Computed values

- CaCo2In3 in Cmcm: DFT (r2SCAN) net spin moment 0.51 μB per atom